Simulation summary

| compound | system | functional | result |
|---|---|---|---|
| gaseous [GaFCl2]2 | - | PBE0-D3(BJ) | d_Ga-F (central atom-ligand bond) 1.910 Å; d_Ga-Cl (central atom-ligand bond) 2.095 Å; intrinsic atomic orbital charge on the central Ga 1.05 e; Bader charge of the central Ga atom 1.82 e; M–M distance, where M is the central atom 2.940 Å |
| gaseous GaF3(CO) | name: carbonyltrifluorogallium | ωB97X-D3(BJ) | Ga(center)–F(ligand) distance 1.746 Å; distance between Ga and C 2.286 Å; angle C-Ga-F 96 degrees; F–Ga–F angle 119 degrees |
| gaseous GaF(OH)2 | name: fluorodihydroxogallium | ωB97X-D3(BJ) | distance between Ga and F 1.757 Å; Ga(center)–O(ligand) distance 1.764 Å; angle F-Ga-O 119 degrees; O–Ga–O angle 123 degrees |
| homogeneous gas-phase silylation step GaF3 + Si2H6 → Ga(SiH3)F2 + SiH3F | - | ωB97X-D3(BJ) | R_Ga–F (reacting bond in reactant 1) 1.73 Å; first-reactant Mayer bond order for the Ga–F bond that undergoes reaction 1.06; first reactant's Hirshfeld charge on gallium 0.83 e; r_Si–Si (reacting bond, reactant 2) 2.33 Å; Mayer bond order of the reacting Si–Si bond in the second reactant 0.95; Hirshfeld charge q(Si) at the reaction centre of the second reactant 0.2 e |